When CuNiSe2S2 (110) (P2/m, no. 10) (5.8 Å film) is calculated with DFT (PBE) (remark: doubtful: it includes the strain energy of another functional's geometry), the γ_surf is 0.07 J m⁻². We ran PBE+D3 on GaInPSb (11-20) (R3m, no. 160) (8.6 Å film) (remark: doubtful: it includes the strain energy of another functional's geometry) and found that its γ_surf is 0.39 J m⁻².